Simulation summary

Calculations on K2NpI4Cl2 (C2/m) with r2SCAN+U yield a magnitude of the I quadrupole coupling constant of 219 MHz, a highest NQR transition frequency for I of 62.1 MHz, an EFG V_zz (Cl) of 3.40 ×10²¹ V/m², a chlorine electric field gradient (EFG) asymmetry parameter of 0.04, a magnitude of the Cl quadrupole coupling constant of 6.72 MHz and a highest NQR transition frequency for Cl of 3.36 MHz.
Calculations on CoNi2PdN (P4/mmm) with DFT-r2SCAN yield a magnitude of the Ni quadrupole coupling constant of 9.33 MHz, a highest NQR transition frequency for Ni of 4.84 MHz, an EFG V_zz (N) of -0.85 ×10²¹ V/m², a nitrogen electric field gradient (EFG) asymmetry parameter of 0.00, a magnitude of the N quadrupole coupling constant of 0.422 MHz and a highest NQR transition frequency for N of 0.316 MHz.